First-principles data

PbBiFeTiO6 in R3; r2SCAN+U; ΔH_f: -2.01 eV atom⁻¹
Fe3 O6 Rh1 in R3, rhombohedral; r2SCAN+U; ΔH_f: -1.50 eV atom⁻¹
B4 N1 Ti5 Zn1 in Pmmm, orthorhombic; r2SCAN meta-GGA; ΔH_f: -1.05 eV atom⁻¹
Mo1 O6 Sc3 in R-3, rhombohedral; r2SCAN+U; ΔH_f: -3.42 eV atom⁻¹
La1 Na1 O6 Sr1 Zn3 in Pna21, orthorhombic; r2SCAN meta-GGA; ΔH_f: -2.26 eV atom⁻¹
Mg2ZnO3 in P-3m1; r2SCAN meta-GGA; ΔH_f: -2.49 eV atom⁻¹
Cl2 Hf2 N3 Ti2 in P-3m1, trigonal; DFT-LDA; ΔH_f: -2.04 eV atom⁻¹
Ca2 Mg1 N1 in R-3m, rhombohedral; r2SCAN meta-GGA; ΔH_f: -0.64 eV atom⁻¹
ordered BeSn0.5Ge0.5P2 in I-4, tetragonal; r2SCAN meta-GGA; ΔH_f: -0.30 eV atom⁻¹
K4 Mg1 P14 in P1, triclinic, spin-restricted; r2SCAN meta-GGA; ΔH_f: -0.41 eV atom⁻¹
Al1 Ga2 Ru1 in P42/mnm, tetragonal; r2SCAN meta-GGA; ΔH_f: -0.40 eV atom⁻¹
La8 O3 Sn4 in Pmm2, orthorhombic; r2SCAN+rVV10; ΔH_f: -1.84 eV atom⁻¹